First-principles data

Task: estimate the MACE-MPA-0 (machine-learned potential) result for Co_{Ni} in Ga1 Ir1 Mg1 Ni1 (F-43m, No. 216) (1-in-8 replacement).
Answer: substitution energy 0.43 eV

Q: What does PET-OMAD-S (machine-learned potential) give for N1 Sb1 Ti2 (P6_3/mmc, No. 194)?
A: The V/N is 14.1 Å³/atom.

Task: estimate the HSE06 result for Ta_{V}× in Al1 Ta1 V1 (Imma, No. 74) (36 atoms per supercell).
Answer: density of states within about 0.4 eV of the Fermi energy 0.549 states/eV per atom

Task: estimate the HSE06 result for Cu1 Sc6 Te2 (P-62m, No. 189).
Answer: density of states within about 0.4 eV of the Fermi energy 0.716 states/eV per atom

Task: estimate the PBEsol result for La1 Ni1 Rh1 Sn2 (P4/nmm, No. 129).
Answer: elastic stiffness c33 154.7 GPa, elastic stiffness c44 50.06 GPa, isotropic Poisson ratio (VRH) 0.321, speed of sound (longitudinal, polycrystalline) 4.481 km/s, speed of sound (shear waves, polycrystal) 2.300 km/s and θ_D^el 281.0 K

Q: What does BLYP give for Al10 Nb1 W1 (P312, No. 149)?
A: The density of states within about 0.4 eV of the Fermi energy is 0.417 states/eV per atom.

Task: estimate the PBEsol+DMFT result for Co1 Ni3 Ru4 (Imm2, No. 44).
Answer: max. long-lived d moment (PM state) 0.562 μB, highest instantaneous on-site magnetic moment of the d electrons 1.614 μB and m*/m_band 1.522

Q: What does HSE06 give for Au7 Ga2 Zn2 (Imm2, No. 44)?
A: The calculated energy band gap is 0.00 eV.